When unstrained BaMnO3 (hexagonal, P63/mmc) is measured, the ordered moment is 3 μB (for Mn, 1.8 K). With DFT-PBEsol, we obtain for BaMnO3 in P63mc (+1.5% biaxial strain in the (0001) plane, other dimensions held) a maximum local spin moment of 2.697 μB, an E(ε) − E(0) of 3.051 meV atom⁻¹ and a mean in-plane stress (negative in compression) of 2.742 GPa.